{"formula": "low-density a-InGaZnO4 model with ρ = 4.75 g·cm⁻³", "case": "O atom (bonded to 1 In and 2 Ga; 3.05 Å from the defect) at interstitial H (charge -1; as a hydroxyl; nearest metals Zn at 2.5 Å, In at 2.8 Å, Ga at 2.9 Å, In at 2.9 Å and Ga at 3.5 Å)", "xc": "r2SCAN meta-GGA", "remark": "not checked against measurements; a learned potential made the glass; it may ionize in a larger cell; metals trap two of the electrons, and in HSE06 such forms are almost never as stable as charge +1; includes a lasting rearrangement of the glass; without the cell's charged background, about 0.2 eV higher per unit of positive charge; with the core hole its sign may differ", "initial-state O 1s core-level binding energy shift relative to the O average in the defect-free film [eV]": -0.27, "defect-induced initial-state shift in the O 1s binding energy of the same atom [eV]": 0.27}